Computed values

CH3C(CH2)CH3* dissociation to CH3C(CH2)CH2* + H* over ε-TaN(10-11) with N termination by optB88-vdW//rev-vdW-DF2 (remark: the same calculation in rev-vdW-DF2 missed its lab check) => Ea from the adsorbed reactant 0.60 eV, transition-state level on the energy profile, with the gas-phase reactant as zero -1.30 eV
bond scission of adsorbed MoH(CO) that gives Mo(CO)* and H* on molybdenum (110) by rev-vdW-DF2 (remark: this method missed its lab check) => Ea from the adsorbed reactant 0.45 eV
Al(CH3)ClF_ad → Al(CH3)Cl_ad + F_ad on Al-terminated γ-TiAl (110) by r²SCAN+rVV10//rev-vdW-DF2 (remark: the same calculation in rev-vdW-DF2 missed its lab check; the slab's lower magnetic state isn't used) => Ea from the adsorbed reactant 0.69 eV, transition-state level on the energy profile, with the gas-phase reactant as zero -1.33 eV
bond scission of adsorbed CH3CH2CH3 that gives CH3CH2CH2* and H* on cobalt (0001) by optB88-vdW//rev-vdW-DF2 (remark: the same calculation in rev-vdW-DF2 missed its lab check) => Ea from the adsorbed reactant 0.95 eV, transition-state level on the energy profile, with the gas-phase reactant as zero 0.53 eV
SiH3SiH2(ads) → SiH3(ads) + SiH2(ads) on NbSi2(10-12) with Si termination by RPBE//rev-vdW-DF2 (remark: the surface itself rearranges; the barrier may be far too high, as the path may not begin at the reactant's lowest pose) => Ea from the adsorbed reactant 0.87 eV
the reaction (CH3)2NNH2* → N(CH3)2* + NH2* on Ru(0001) by optB88-vdW//rev-vdW-DF2 (remark: the same calculation in rev-vdW-DF2 missed its lab check) => Ea from the adsorbed reactant 0.30 eV, transition-state level on the energy profile, with the gas-phase reactant as zero -1.51 eV
the reaction AlH(N(CH3)3)* → Al(N(CH3)3)* + H* on Al-terminated Al3Ta(110) by optB88-vdW//rev-vdW-DF2 (remark: the same calculation in rev-vdW-DF2 missed its lab check; the saddle has no imaginary mode on a rigid slab; the top lies below the separated reactants or products) => Ea from the adsorbed reactant 0.45 eV
the reaction Al(Me-amd)Cl2* → Al(Me-amd)Cl* + Cl* on Al-terminated θ-CuAl2(001), Me-amd: N,N'-dimethylacetamidinate by rev-vdW-DF2 (remark: this method missed its lab check) => Ea from the adsorbed reactant 0.40 eV, transition-state level on the energy profile, with the gas-phase reactant as zero -1.50 eV
the reaction CH* → C* + H* on Si-terminated CoSi2(111) by rev-vdW-DF2 (remark: this method missed its lab check; the surface itself rearranges) => Ea from the adsorbed reactant 1.27 eV
reaction Ru(CH3NC(CH3)NCH2)(Me-amd)(CO)2* → Ru(Me-amd)(CO)2* + CH3NC(CH3)NCH2* on Al-terminated RuAl(100), Me-amd: N,N'-dimethylacetamidinate by optB88-vdW//rev-vdW-DF2 (remark: the same calculation in rev-vdW-DF2 missed its lab check) => Ea from the adsorbed reactant 0.12 eV
reaction RhO(EtCp)* → Rh(EtCp)* + O* on Rh(111) by r²SCAN+rVV10//rev-vdW-DF2 (remark: the same calculation in rev-vdW-DF2 missed its lab check; the slab's lower magnetic state isn't used) => Ea from the adsorbed reactant 0.12 eV
bond scission of adsorbed CH3C(CH2)CH3 that gives CH3C(CH2)CH2* and H* on copper (111) by r²SCAN+rVV10//rev-vdW-DF2 (remark: the same calculation in rev-vdW-DF2 missed its lab check) => Ea from the adsorbed reactant 1.08 eV, transition-state level on the energy profile, with the gas-phase reactant as zero 0.36 eV
surface step SiH3CH3(ads) → CH3(ads) + SiH3(ads) on CsCl-structured RuSi(110) with mixed Ru/Si termination by RPBE//rev-vdW-DF2 (remark: it probably has a faster way to split) => Ea from the adsorbed reactant 1.49 eV, transition-state level on the energy profile, with the gas-phase reactant as zero 0.60 eV
the reaction PtF4* → PtF3* + F* on Si-terminated PtSi(011) (axes b < a < c) by rev-vdW-DF2 (remark: this method missed its lab check; further bonds break past the saddle) => Ea from the adsorbed reactant 0.06 eV
dissociation of adsorbed CH3NHCH into adsorbed CH3NHC and an adsorbed H atom on Ni-terminated δ-Ni2Si(100) (axes b < a < c) by RPBE//rev-vdW-DF2 => Ea from the adsorbed reactant 0.71 eV
the reaction SiH3I* → SiH3* + I* on Si-terminated tetragonal WSi2(112) by optB88-vdW//rev-vdW-DF2 (remark: the same calculation in rev-vdW-DF2 missed its lab check) => Ea from the adsorbed reactant 0.15 eV, transition-state level on the energy profile, with the gas-phase reactant as zero -0.39 eV